monoclinic HfO2 [P21/c], Y on Hf's site next to interstitial H, charge -1, spin 1/2, about C1 symmetry, nucleus: Hf with 7 O at 2.12 to 2.24 Å and 1 H at 2.33 Å, with the most spin by HSE06 (remark: hardly checked against measurements for such a metal; this charge is never the stable one; the orbital term is left out, and may be large; the isotropic part lacks core polarization) => isotropic component of the ¹⁷⁷Hf hyperfine tensor -15.1 MHz, ¹⁷⁷Hf dipolar HFC A_dip (A∥ = A_iso + 2A_dip) 7.44 MHz
Pt dissolved interstitially in amorphous silicon nitride SiN:H with 20% H, net charge +4, Fermi energy at midgap, cell average over ground-state sites by PBEsol on r2SCAN geometries (remark: not checked against measurements; the glass is a bond-switching model; charge or spin leaves the guest in some cells; the guest binds to a flaw of the glass in some cells; this method may prefer other sites) => formation energy in the Pt-rich limit (bulk Pt reference) 8.35 eV, solution energy relative to a free Pt atom 1.93 eV
In-Ga-O in the amorphous phase (In:Ga at. ratio 1:2), In atom (bonded to 6 O at 2.11 to 2.29 Å) (the lower in coupling of 2 such), defect-free, melt-quenched sample 5 by HSE06 on r2SCAN geometries (remark: such values missed their lab check, which had only other elements; a learned potential made the glass) => ¹¹⁵In nuclear quadrupole coupling constant (C_Q) -139 MHz
Ir [Fm-3m, #225], vacancy-mediated Be diffusion, on the Ir sublattice, in a pair with one Ir vacancy by r2SCAN => q_Bader(Be) at the transition state 1.63 e, μ(Be) at the transition state 0 μB, transition-state relaxation volume -7.0 Å^3, closest Be-Ir contact in the saddle-point configuration 2.24 Å
saddle point for the gas-phase TaI5 + GeH4 → TaHI4 + GeH3I ligand-exchange reaction, on the singlet potential energy surface by ωB97X-D3(BJ) => imaginary frequency ν‡ (absolute value) 236 cm-1, Ta–Ge distance for the extra bond between the two reactants 3.37 Å, Mayer bond order (MBO) of the additional Ta–Ge bond linking the reactants 0.18, Hirshfeld charge of the first reactant fragment -0.04 e
Ga-Zn-O in the amorphous phase (Ga:Zn at. ratio 2:1), hydroxyl's O at an O vacancy holding two H (charge +2) by HSE06 on r2SCAN geometries (remark: such values missed their lab check; a learned potential made the glass; some sites include a lasting rearrangement of the glass) => site-averaged magnitude of C_Q for ¹⁷O (8 sites) 6.14 MHz, smallest magnitude of C_Q = e²qQ/h for ¹⁷O among 8 sites 4.66 MHz, greatest magnitude of C_Q = e²qQ/h for ¹⁷O among 8 sites 7.94 MHz, site-to-site variation in the absolute ¹⁷O quadrupole coupling constant C_Q (1σ, 8 sites) 1.09 MHz
In-Zn-O in the amorphous phase (In:Zn at. ratio 5:1), In atom (bonded to 6 O at 2.10 to 2.29 Å) (the higher in coupling of 2 such), defect-free, melt-quenched sample 6 by r2SCAN (remark: such values missed their lab check, which had only other elements; a learned potential made the glass; the sign means little, as η is near 1) => ¹¹⁵In nuclear quadrupole coupling constant (C_Q) 102 MHz, quadrupole asymmetry parameter η 0.99
P21/c Hf0.5Zr0.5O2 co-doped with 6.25% Al on the cation sublattice and 3.12% H on the anion sublattice, σ = 0, single SQS configuration, Hf15Zr15Al2O62H2 by r2SCAN+rVV10 (remark: not checked against measurements) => ⟨ε∞⟩ 4.66